First-principles data

A defect pair of tantalum substituting for zirconium and scandium substituting for zirconium in monoclinic zirconium(IV) oxide (charge -1, spin 1/2, about C1 symmetry, nucleus: Zr with 7 O at 2.06 to 2.26 Å, 3.47 Å from the atom with the most spin) was studied in PBEsol on HSE06 geometries (remark: not checked against measurements), where its quadrupole interaction constant eQV_zz/h for zirconium-91 equals -22.8 MHz. CHCHCCHCCHCH adsorbed on η2-CuAl(001) terminated by Al and Cu (axes b < c < a) was studied in r²SCAN+rVV10//rev-vdW-DF2 (remark: the same calculation in rev-vdW-DF2 missed its lab check), where its formation energy relative to CH4(g) and H2(g) equals 9.49 eV. Within harmonic transition-state theory on optB88-vdW//rev-vdW-DF2, the reaction cyclo[CCHCHCH(O)CHCH]* → cyclo[CCCHCH(O)CHCH]* + H* on Ir(100) (remark: the same calculation in rev-vdW-DF2 missed its lab check on barriers) is found to have a decadic logarithm of the forward rate coefficient in s⁻¹ at 200 °C of 8.0, a decadic logarithm of the forward rate coefficient in s⁻¹ at 300 °C of 9.0, a decadic logarithm of the forward rate coefficient in s⁻¹ at 400 °C of 9.6 and a log10 of the reverse rate coefficient in s⁻¹ per surface site at 300 °C, for unit coverages of the reacting species of 7.7. a layer of atomic O on the Si-terminated ZrSi2(021) surface (axes c < a < b, 4.9 O atoms/nm²) was studied in RPBE on rescaled rev-vdW-DF2 geometries (remark: the same calculation in rev-vdW-DF2 missed its lab check on pure metals), where its mean adsorption energy per O atom, O taken from gaseous H2O minus H2, negative if exothermic equals -0.94 eV. H_O (one H on an O site) in amorphous SnO2 (mean over sites) was studied in DD-PBE0 (remark: a learned potential made the glass; not checked against measurements; some of its traps are shallow in r2SCAN, and may ionise in a larger cell; at some sites another trap is over 1 eV lower), where its (+1/-1) charge transition level below the CBM equals -0.56 eV and its (+1/-1) charge transition level below the conduction band minimum, after any downhill hop in each charge state equals -1.03 eV. Within RPBE//r²SCAN+rVV10, the reaction W(CO)2* → W(CO)2(g) at the added W atom (originally bonded to 4 W) on W(110) with a single adatom (1.77 nm² cell) (remark: not checked against measurements; a state may be metastable) is found to have a desorption energy of the volatile etch product of 6.44 eV. Within r²SCAN-D4//rev-vdW-DF2, the sublimation Zn2(C7H14NS2)4(s) → Zn2(C7H14NS2)4(g) (C7H14NS2 has SMILES CCCCN(CC)C(=S)[S-]) (molecular crystal, space group Pbca, 4 formula units per primitive cell, an ordered model of a disordered crystal) (remark: the same calculation in rev-vdW-DF2 missed its lab check on differences between like compounds) is found to have a static-lattice sublimation energy of 241.3 kJ/mol, a ΔH_sub(298 K) estimated as ΔE_static − 2RT of 236.3 kJ/mol and a D4 vdW part of the vibrationless sublimation energy of 148.4 kJ/mol. An In atom (bonded to 6 O at 2.07 to 2.27 Å) in In2O3 in the amorphous state (defect-free, quenched sample 7) was studied in r²SCAN with semicore states (remark: such values missed their lab check, which had only other elements; a learned potential made the glass), where its QCC C_Q for In-115 equals 99 MHz. Within PBEsol on HSE06 geometries, a defect pair of indium at a substitutional site and gold at a substitutional site in diamond cubic elemental silicon (charge 0, spin 1, about C3v symmetry, nucleus: Si with 4 Si at 2.34 to 2.36 Å, 3.93 Å from the atom with the most spin, mean of 6 alike) (remark: the ground state is unsure) is found to have a spin density integrated over the atom's Voronoi cell of 0.034 electrons. Within HISS, Se on O's site in beta-Ga2O3 (C2/m) (on the O site with 3 Ga neighbours at a mean 1.91 Å, net spin 1 μB at charge +3 and 0 μB at charge +2) (remark: one charge is never the lowest (negative U); such values missed their lab check) is found to have an energy released on relaxing charge state +3 from the equilibrium geometry of charge state +2 to its own of 1.15 eV, a Huang–Rhys S of the final charge state +3 after a vertical transition at the geometry of charge state +2 of 38, a ħΩ (charge +3, +3/+2 configuration coordinate) of 25 meV, an energy released on relaxing charge state +2 from the equilibrium geometry of charge state +3 to its own of 1.32 eV, a Huang–Rhys S of the final charge state +2 after a vertical transition at the geometry of charge state +3 of 40 and a ħΩ (charge +2, +3/+2 configuration coordinate) of 28 meV. Within HSE06 on r²SCAN geometries, an extra Fe atom in amorphous Al2O3 (charge -1, Fermi level at mid-gap, mean over cells' lowest sites) (remark: not checked against measurements; a learned potential made the glass) is found to have an incorporation energy relative to an isolated Fe atom of 1.37 eV. the activated complex in the gas-phase protolytic reaction between Ta(CH3)3Cl2 and N2H4 that yields Ta(NH2NH)(CH3)2Cl2 and CH4 (singlet path) was studied in ωB97X-D3(BJ), where its r(Ta–C) for the bond being broken equals 2.41 Å, its Mayer bond order (MBO) of the Ta–C bond being broken equals 0.63, its r(H–N) for the bond being broken equals 1.25 Å, its Mayer bond order (MBO) of the H–N bond being broken equals 0.41, its incipient Ta–N bond distance equals 2.18 Å and its Mayer bond order (MBO) of the Ta–N bond being formed equals 1.04. amorphous indium gallium zinc oxide (In:Ga:Zn = 2:1:2 in atomic ratio) with interstitial hydrogen (161-atom sample no. 2) was studied in HSE06 + transition-state theory with r²SCAN prefactors (remark: a learned potential made the glass; the activation energy is too high, to judge by measurements), where its log D0 (base 10, D0 in cm²/s) from the Arrhenius relation D = D0 exp(-Ea/kT), q = +1, 100 to 400 °C equals -0.6. An O atom (bonded to 1 Ga and 3 Zn; 3.02 Å from the defect) at an O vacancy holding one H (charge +1; as H on metal; the missing O was bonded to 1 Ga and 2 Zn; nearest metals Ga at 1.7 Å, Zn at 1.9 Å, Zn at 2.1 Å, Ga at 3.2 Å and Zn at 3.2 Å) in amorphous oxide of Ga and Zn in the atomic ratio 1:5 was studied in DFT-r2SCAN (remark: not checked against measurements; a learned potential made the glass; without the cell's charged background, about 0.2 eV higher per unit of positive charge; with the core hole its sign may differ), where its initial-state chemical shift of the O 1s binding energy from its mean in the defect-free film equals 0.69 eV and its O 1s binding energy shift without final-state effects, relative to the same atom in the absence of the defect equals 0.37 eV. An O atom (neighbours Ga at 1.87 Å (which has 4 O), Ga at 1.94 Å (3 O), In at 2.21 Å (6 O); 3.27 Å from the defect) at an O vacancy (charge 0; the missing O was bonded to 2 In and 2 Ga; nearest metals Ga at 1.5 Å, Ga at 1.7 Å, In at 2.5 Å, In at 2.7 Å and In at 3.6 Å) in amorphous oxide of In and Ga in the atomic ratio 3:1 was studied in HSE06 on r²SCAN geometries (remark: such values missed their lab check; a learned potential made the glass), where its ¹⁷O QCC (C_Q) equals 4.55 MHz and its electric field gradient asymmetry parameter equals 0.67. Within DFT-HSE06, cobalt substituting for aluminum in cubic ordered In0.25Al0.75P (P-43m, no. 215) (an ordered alloy) (remark: this method missed its lab check on levels) is found to have a 300 K emission peak width (FWHM) for capture of a CBM electron by the 0 charge state of 0.24 eV. one Si atom on free-standing graphene with a divacancy rebuilt as three pentagons and three heptagons was studied in rev-vdW-DF2 on r²SCAN+rVV10 geometries (remark: r2SCAN+rVV10 missed the one such barrier measured; bonds of the sheet break open; partly strain, at r2SCAN+rVV10's lattice constant), where its permeation barrier across the sheet relative to the landing site equals 3.15 eV, its energy at the permeation saddle point (free-atom limit taken as zero) equals 0.01 eV and its TS energy for passing through the layer relative to the pristine-layer adatom equals 0.69 eV. Within transition-state theory with Eckart tunneling on r²SCAN-D4//ωB97X-D3(BJ), the gas-phase abstraction RhH(CO)4 + F → Rh(CO)4 + HF (remark: not checked against measurements; in ωB97M-V at 300 °C it's limited by collisions, so only an upper bound; overstated, as the saddle lies below the reactants) is found to have a log10(k∞/cm³ molecule⁻¹ s⁻¹) at 100 °C of -9.3, a log10(k∞/cm³ molecule⁻¹ s⁻¹) at 200 °C of -9.2, a log10(k∞/cm³ molecule⁻¹ s⁻¹) at 300 °C of -9.2 and a log10(k∞/cm³ molecule⁻¹ s⁻¹) at 400 °C of -9.1. Within rev-vdW-DF2//r²SCAN+rVV10, the reaction O-H* + O-Hf(C5H5)(NMe2)2* → (O)2Hf(C5H5)(NMe2)* + HNMe2 (later ligand exchange; following O-H* + HfCp(NMe2)3 → O-Hf(C5H5)(NMe2)2* + HNMe2; the grafted Hf is bonded to one O of the surface) on OH-functionalized amorphous Ta2O5 (4.7 groups/nm²) (1.27 nm² cell) (remark: not checked against measurements; one patch of a glass that a learned potential made; the starting surface has a lower form) is found to have an energy of reaction including desorption of the gaseous product of 0.25 eV, a ΔEr (to separated products, best site found) of -0.04 eV, a ΔE to the adsorbed products (before desorption) of -0.73 eV and an E_des of the gas-phase product of 0.98 eV. Within CCSD(T)//ωB97X-D3(BJ), the reaction of Pt(CH3)2(CO)2 with CH3CH2OH to form Pt(CH3CH2O)(CH3)(CO)2 and CH4 in the gas phase (remark: the same calculation in ωB97M-V missed its lab check on transition metals' reaction enthalpies) is found to have a 298 K reaction enthalpy of -16.7 kJ/mol. interstitial O atom in the vicinity of the a-Al2O3/a-In3GaZn2O8 interface (5.0 Å into the amorphous Al2O3 from interface 2, bonded to 2 Al + 1 O at charge 0, bonded to 3 Al at charge -2) was studied in DFT-HSE06 (remark: one site in one model; its depth differs with its charge), where its integrated spin density in charge state -2 equals 0.00 μ_B, its nearest-neighbor distance of the O atom, to Al, charge state -2 equals 1.795 Å and its intrinsic atomic orbital charge, O atom, q = -2 equals -0.90 e. Within DFT-PBEsol, (Sc_Mg)_2(Li_Mg)_2 in rock-salt MgO, 16-f.u. cell (lowest arrangement found, stress-free, space group C2/m, pseudocubic axes a ≤ b ≤ c) (remark: not checked against measurements) is found to have a lattice constant a of 4.207 Å, a b of 4.242 Å, a c-axis lattice constant of 4.242 Å, a V per formula unit of 18.93 Å3 and a max(abs(α − 90°), abs(β − 90°), abs(γ − 90°)) of 0.1 °. Within DD-PBE0 on HSE06 geometries, interstitial silver in monoclinic hafnium(IV) oxide (P21/c, no. 14) (charge +2, spin 1/2, about Ci symmetry, nucleus: Ag with 4 O at 2.07 Å and 2 Hf at 2.59 Å, part of the defect and with the most spin) (remark: transition-metal guests' couplings missed their lab check; the orbital term is left out, and may be large) is found to have a (A∥ − A_iso)/2 for ¹⁰⁷Ag of 29.5 MHz. Within r²SCAN ΔSCF on r²SCAN+rVV10 geometries, a C atom (bonded to 2 H, C and Al; one of 3 alike) of intact adsorbed AlEt3 on TiN(111) slab capped by a complete layer of NH in place of the next N plane (coverage 1.08 per nm²) (remark: not checked against measurements; an idealized termination; the hole is probably overscreened in this small cell) is found to have a core-level C 1s binding-energy shift (relative to C bonded to 2 H, C and Al in gaseous AlEt3, after adding the adsorbate-free surface's work function) of -3.16 eV and a final-state (screening) part of the C 1s shift (relative to C bonded to 2 H, C and Al in gaseous AlEt3, after adding the adsorbate-free surface's work function) of -1.46 eV. Within G0W0@ωB97X-D3(BJ)//ωB97X-D3(BJ), gaseous Ir(EtCp)(C2H4) (name: (ethylcyclopentadienyl)(ethylene)iridium) (remark: not checked against measurements) is found to have an electron binding energy of occupied level 19, numbered downward from the highest with degenerate levels taken together of 18.6 eV, an electron binding energy of occupied level 20, numbered downward from the highest with degenerate levels taken together of 20.6 eV, an electron binding energy of occupied level 21, numbered downward from the highest with degenerate levels taken together of 22.5 eV, an electron binding energy of occupied level 22, numbered downward from the highest with degenerate levels taken together of 23.1 eV, an electron binding energy of occupied level 23, numbered downward from the highest with degenerate levels taken together of 24.9 eV and an electron binding energy of occupied level 24, numbered downward from the highest with degenerate levels taken together of 27.4 eV. Within DFT-PBEsol, perovskite BaTiO3 with 2 K for Ba and 1 O vacancy in 8 formula units (lowest arrangement found, stress-free, space group Cm, pseudocubic axes a ≤ b ≤ c) (remark: the same calculation in r2SCAN+rVV10 missed its lab check; the cell is polar, so this may be a frozen ferroelectric's response) is found to have a soft phonon frequency for polarization along a of 172 cm^-1, a frequency of the soft mode polarized along b of 172 cm^-1, a soft-mode frequency ωs in the c direction of 163 cm^-1, a soft-mode fraction of the ionic dielectric tensor component ε_ion,aa of 0.12, a proportion of the ionic dielectric response along b arising from the soft phonon of 0.12 and a fraction of the c-axis ionic permittivity due to the soft mode of 0.11. Within rev-vdW-DF2, cleavage of WOF4* into WF4* + O* on a tetragonal WSi2(112) slab terminated by Si and pre-covered by 4.8 CH3 per nm² (1.24 nm² cell) (remark: the surface itself rearranges; the layer rearranges into a higher form than its reference, and a lower one may exist; a lower path may have been missed; DFT didn't follow the whole path) is found to have a TS W···O distance (bond cleavage) of 2.68 Å, a magnitude of the imaginary frequency at the transition state in the rigid-slab approximation of 28 cm^-1, a q_Bader(ads) at the TS of -2.01 e and a ZPVE correction to the forward barrier height of -0.02 eV. Mn/Pt(100) (single adatom) was studied in r²SCAN+rVV10, where its adatom–surface-atom exchange energy equals 0.231 eV. Within RPBE, F diffusion along the coincidence interface of Ir(111) with Ti-terminated TiN(111) (matched at 16:13 surface cells, rotated by 13.9°, TiN strained by 0.8% and 0.8%) (remark: the same calculation in r2SCAN missed its lab check; an idealized interface) is found to have a F_i migration barrier, [-101] direction of 1.98 eV and a F_i migration barrier, [1-21] direction of 1.98 eV. Within ωB97X-D3(BJ), gaseous Zr(NH2)4 is found to have an electric dipole moment of 0.01 D. Within DFT-HSE06, an O vacancy with one H 2.3 Å away (charge 0; as H on metal; the missing O was bonded to 4 In; the metals nearest to the vacant site are In at 1.9 Å, In at 2.3 Å, In at 2.6 Å, In at 2.8 Å and In at 3.5 Å) in amorphous oxide with a metal composition of In:Ga:Zn = 2:1:1 (remark: not checked against measurements; a learned potential made the glass) is found to have an E(q) − [E(q+1) + E(q−1)]/2 (positive means charge state q is never stable) of 1.07 eV. Within harmonic transition-state theory on rev-vdW-DF2, the reaction cyclo[C(CH3)CH(Si)CHCHCH]* → (MeCp)* + Si* on Sc/Si-terminated ScSi(010) (axes c < a < b) (remark: this method missed its lab check on barriers; no saddle, as the path falls straight to the products) is found to have a decadic logarithm of the forward rate coefficient in s⁻¹ at 200 °C of 11.6, a decadic logarithm of the forward rate coefficient in s⁻¹ at 300 °C of 11.7, a decadic logarithm of the forward rate coefficient in s⁻¹ at 400 °C of 11.8 and a log10 of the reverse rate coefficient in s⁻¹ per surface site at 300 °C, for unit coverages of the reacting species of -0.6.